Computed values

The (001) surface of HoAu2 (space group I4/mmm) (4.5 Å film) was studied in r2SCAN, where its workfunction equals 4.32 eV.